Simulation summary

compound, case, method, remark, adsorption energy (negative if bound) [eV]
HCl/a-Al₂O₃ (7.2 F nm⁻²), "undissociated, 0.90 molecules/nm²", r2SCAN+rVV10, "not checked against measurements; one small patch, and a learned potential made the glass; the surface is metastable, as it has a lower form; a bond of the surface opens", -0.68
Co(CO)₃(NO) adsorbed on the hydroxylated monoclinic HfO₂ (-111) surface (2.3 terminal OH/nm² and 2.3 bridging OH/nm²), "undissociated, 0.76 molecules/nm²", HSE06-D3//r2SCAN+rVV10, not checked against measurements; a bond of the surface opens, -0.97